First-principles data

According to Boltzmann equation in r2SCAN, with Mg's mass set to 65.4, trigonal As2Mg2Sr (P-3m1, trigonal) (temperature: 300, grain: 50, mass of: Mg, mass: 65.4) has an off-diagonal share of the phonon thermal conductivity at 300 K from r2SCAN Boltzmann transport with one atomic species assigned a different mass of 1 %, a Γ_4ph/Γ_total of heat-carrying phonons at 300 K (r2SCAN, BTE, mass of one element changed) of 6 %, a κ-weighted median phonon MFP at 300 K with mass substitution on one element (Boltzmann transport, r2SCAN meta-GGA) of 27.8 nm and an average lattice thermal conductivity at 300 K for a grain size of 50 nm (BTE, r2SCAN, atomic mass of one element modified) of 3.20 W/(m·K).
At the Boltzmann equation in r2SCAN, with Pb's mass set to 40 level, trigonal As2O6Pb (P-31m, trigonal) (temperature: 300, mass of: Pb, mass: 40.0) shows an off-diagonal share of the phonon thermal conductivity at 300 K from r2SCAN Boltzmann transport with one atomic species assigned a different mass of 3 %, a Γ_4ph/Γ_total of heat-carrying phonons at 300 K (r2SCAN, BTE, mass of one element changed) of 9 % and a κ-weighted median phonon MFP at 300 K with mass substitution on one element (Boltzmann transport, r2SCAN meta-GGA) of 32.2 nm.
At the Boltzmann equation in r2SCAN, with Se's mass set to 21 level, phenakite-type lithium selenate (temperature: 300, mass of: Se, mass: 21.0) shows an off-diagonal share of the phonon thermal conductivity at 300 K from r2SCAN Boltzmann transport with one atomic species assigned a different mass of 14 %, a Γ_4ph/Γ_total of heat-carrying phonons at 300 K (r2SCAN, BTE, mass of one element changed) of 21 % and a κ-weighted median phonon MFP at 300 K with mass substitution on one element (Boltzmann transport, r2SCAN meta-GGA) of 40.3 nm.
According to Boltzmann equation in r2SCAN+rVV10, with Se's mass set to 32.1, trigonal SSeSn (P-3m1, trigonal) (temperature: 300, mass of: Se, mass: 32.1) has an off-diagonal share of the phonon thermal conductivity at 300 K from r2SCAN Boltzmann transport with one atomic species assigned a different mass of 1 %, a Γ_4ph/Γ_total of heat-carrying phonons at 300 K (r2SCAN, BTE, mass of one element changed) of 4 % and a κ-weighted median phonon MFP at 300 K with mass substitution on one element (Boltzmann transport, r2SCAN meta-GGA) of 55.2 nm.
According to Boltzmann equation in r2SCAN, with Be's mass set to 24.3, orthorhombic BeO4Rh2 (Pnma, orthorhombic) (temperature: 300, grain: 20, mass of: Be, mass: 24.3) has an off-diagonal share of the phonon thermal conductivity at 300 K from r2SCAN Boltzmann transport with one atomic species assigned a different mass of 0.0 %, a Γ_4ph/Γ_total of heat-carrying phonons at 300 K (r2SCAN, BTE, mass of one element changed) of 2 %, a κ-weighted median phonon MFP at 300 K with mass substitution on one element (Boltzmann transport, r2SCAN meta-GGA) of 212.3 nm and an average lattice thermal conductivity at 300 K for a grain size of 20 nm (BTE, r2SCAN, atomic mass of one element modified) of 9.02 W/(m·K).
At the Boltzmann equation in r2SCAN, with Be's mass set to 65.4 level, tetragonal BeCu2S4Si (I-42m, tetragonal) (temperature: 300, mass of: Be, mass: 65.4) shows an off-diagonal share of the phonon thermal conductivity at 300 K from r2SCAN Boltzmann transport with one atomic species assigned a different mass of 1 %, a Γ_4ph/Γ_total of heat-carrying phonons at 300 K (r2SCAN, BTE, mass of one element changed) of 12 % and a κ-weighted median phonon MFP at 300 K with mass substitution on one element (Boltzmann transport, r2SCAN meta-GGA) of 192.5 nm.
According to Boltzmann equation in r2SCAN, with Au's mass set to 107.9, rhombohedral AuLuO2 (R-3m, rhombohedral) (temperature: 300, mass of: Au, mass: 107.9) has an off-diagonal share of the phonon thermal conductivity at 300 K from r2SCAN Boltzmann transport with one atomic species assigned a different mass of 1 %, a Γ_4ph/Γ_total of heat-carrying phonons at 300 K (r2SCAN, BTE, mass of one element changed) of 25 % and a κ-weighted median phonon MFP at 300 K with mass substitution on one element (Boltzmann transport, r2SCAN meta-GGA) of 45.6 nm.
According to Boltzmann equation in r2SCAN, with Bi's mass set to 138.9, BiTaO4 (Pnna) (temperature: 300, mass of: Bi, mass: 138.9) has an off-diagonal share of the phonon thermal conductivity at 300 K from r2SCAN Boltzmann transport with one atomic species assigned a different mass of 18 %, a Γ_4ph/Γ_total of heat-carrying phonons at 300 K (r2SCAN, BTE, mass of one element changed) of 9 % and a κ-weighted median phonon MFP at 300 K with mass substitution on one element (Boltzmann transport, r2SCAN meta-GGA) of 7.6 nm.
At the Boltzmann equation in r2SCAN+rVV10, with K's mass set to 23 level, KLaSe2 (R-3m) (temperature: 300, mass of: K, mass: 23.0) shows an off-diagonal share of the phonon thermal conductivity at 300 K from r2SCAN Boltzmann transport with one atomic species assigned a different mass of 2 %, a Γ_4ph/Γ_total of heat-carrying phonons at 300 K (r2SCAN, BTE, mass of one element changed) of 12 % and a κ-weighted median phonon MFP at 300 K with mass substitution on one element (Boltzmann transport, r2SCAN meta-GGA) of 28.1 nm.
According to Boltzmann equation in r2SCAN, with Tl's mass set to 70, BaCu7Tl3P16 (P-43n) (temperature: 300, mass of: Tl, mass: 70.0) has an off-diagonal share of the phonon thermal conductivity at 300 K from r2SCAN Boltzmann transport with one atomic species assigned a different mass of 8 %, a Γ_4ph/Γ_total of heat-carrying phonons at 300 K (r2SCAN, BTE, mass of one element changed) of 14 % and a κ-weighted median phonon MFP at 300 K with mass substitution on one element (Boltzmann transport, r2SCAN meta-GGA) of 68.9 nm.
According to Boltzmann equation in r2SCAN, with Cd's mass set to 65.4, Nowotny–Juza AsCdLi (temperature: 300, grain: 50, mass of: Cd, mass: 65.4) has an off-diagonal share of the phonon thermal conductivity at 300 K from r2SCAN Boltzmann transport with one atomic species assigned a different mass of 1 %, a Γ_4ph/Γ_total of heat-carrying phonons at 300 K (r2SCAN, BTE, mass of one element changed) of 15 %, a κ-weighted median phonon MFP at 300 K with mass substitution on one element (Boltzmann transport, r2SCAN meta-GGA) of 121.5 nm, a BTE-calculated LTC along the a axis at 300 K using r2SCAN with one element assigned a different mass of 7.53 W/(m·K), a b-axis lattice thermal conductivity at 300 K (BTE, r2SCAN) with the atomic mass of one element changed of 7.53 W/(m·K) and a κL along c at 300 K (r2SCAN BTE, mass of one atomic species changed) of 7.53 W/(m·K).
At the Boltzmann equation in r2SCAN+rVV10, with I's mass set to 79.9 level, monoclinic I2OTa (C2/m, monoclinic) (temperature: 300, mass of: I, mass: 79.9) shows an off-diagonal share of the phonon thermal conductivity at 300 K from r2SCAN Boltzmann transport with one atomic species assigned a different mass of 1 %, a Γ_4ph/Γ_total of heat-carrying phonons at 300 K (r2SCAN, BTE, mass of one element changed) of 9 % and a κ-weighted median phonon MFP at 300 K with mass substitution on one element (Boltzmann transport, r2SCAN meta-GGA) of 38.8 nm.
According to Boltzmann equation in r2SCAN, with Lu's mass set to 45, pyrochlore lutetium stannate (temperature: 300, mass of: Lu, mass: 45.0) has an off-diagonal share of the phonon thermal conductivity at 300 K from r2SCAN Boltzmann transport with one atomic species assigned a different mass of 18 %, a Γ_4ph/Γ_total of heat-carrying phonons at 300 K (r2SCAN, BTE, mass of one element changed) of 10 % and a κ-weighted median phonon MFP at 300 K with mass substitution on one element (Boltzmann transport, r2SCAN meta-GGA) of 53.6 nm.
At the Boltzmann equation in r2SCAN, with Ag's mass set to 23 level, delafossite AgO2Sc (R-3m, rhombohedral) (temperature: 300, grain: 20, mass of: Ag, mass: 23.0) shows an off-diagonal share of the phonon thermal conductivity at 300 K from r2SCAN Boltzmann transport with one atomic species assigned a different mass of 1 %, a Γ_4ph/Γ_total of heat-carrying phonons at 300 K (r2SCAN, BTE, mass of one element changed) of 19 %, a κ-weighted median phonon MFP at 300 K with mass substitution on one element (Boltzmann transport, r2SCAN meta-GGA) of 125.1 nm and an average lattice thermal conductivity at 300 K for a grain size of 20 nm (BTE, r2SCAN, atomic mass of one element modified) of 7.43 W/(m·K).
At the Boltzmann equation in r2SCAN, with Ga's mass set to 102.9 level, rhombohedral Cu2GaO4Rh (R-3m, rhombohedral) (temperature: 300, mass of: Ga, mass: 102.9) shows an off-diagonal share of the phonon thermal conductivity at 300 K from r2SCAN Boltzmann transport with one atomic species assigned a different mass of 1 %, a Γ_4ph/Γ_total of heat-carrying phonons at 300 K (r2SCAN, BTE, mass of one element changed) of 14 % and a κ-weighted median phonon MFP at 300 K with mass substitution on one element (Boltzmann transport, r2SCAN meta-GGA) of 127.3 nm.
According to Boltzmann equation in r2SCAN+rVV10, with In's mass set to 69.7, orthorhombic InK2Sb2 (Pnma, orthorhombic) (temperature: 300, mass of: In, mass: 69.7) has an off-diagonal share of the phonon thermal conductivity at 300 K from r2SCAN Boltzmann transport with one atomic species assigned a different mass of 31 %, a Γ_4ph/Γ_total of heat-carrying phonons at 300 K (r2SCAN, BTE, mass of one element changed) of 13 %, a κ-weighted median phonon MFP at 300 K with mass substitution on one element (Boltzmann transport, r2SCAN meta-GGA) of 13.6 nm, a BTE-calculated LTC along the a axis at 300 K using r2SCAN with one element assigned a different mass of 0.36 W/(m·K), a b-axis lattice thermal conductivity at 300 K (BTE, r2SCAN) with the atomic mass of one element changed of 0.33 W/(m·K) and a κL along c at 300 K (r2SCAN BTE, mass of one atomic species changed) of 0.31 W/(m·K).
At the Boltzmann equation in r2SCAN, with O's mass set to 32 level, β-platinic oxide (temperature: 300, mass of: O, mass: 32.0) shows an off-diagonal share of the phonon thermal conductivity at 300 K from r2SCAN Boltzmann transport with one atomic species assigned a different mass of 0.0 %, a Γ_4ph/Γ_total of heat-carrying phonons at 300 K (r2SCAN, BTE, mass of one element changed) of 3 % and a κ-weighted median phonon MFP at 300 K with mass substitution on one element (Boltzmann transport, r2SCAN meta-GGA) of 89.8 nm.